Computed values

Within an optimally tuned hybrid (PBE-based), trigonal BaMgO₂ (#152) is found to have a tuned short-range exact-exchange mixing parameter of 27.9 % and a spread of the Wannier function used for tuning of 1.56 Å².